First-principles data

Calculations on the H interstitial near the amorphous Al2O3/bixbyite In2O3(001) interface (0.6 Å into the amorphous Al2O3 from interface 2, bonded to 1 O at charge +1, bonded to 2 Al at charge -1, Fermi level at the VBM of bixbyite In2O3, against H2 molecules) with HISS (remark: one site in one model; not checked against measurements) yield a defect formation energy in charge state +1 of -4.08 eV and a defect formation energy in charge state 0 of 2.42 eV.